Within ωB97M-V//ωB97X-D3(BJ), the protonolysis reaction SnCl₂(g) + CH₃SH(g) → Sn(CH₃S)Cl(g) + HCl(g) is found to have a Eckart tunneling factor at the highest transition state (100 °C) of 1, a Eckart tunneling factor at the highest transition state (200 °C) of 1, a Eckart tunneling factor at the highest transition state (300 °C) of 1 and a Eckart tunneling factor at the highest transition state (400 °C) of 1.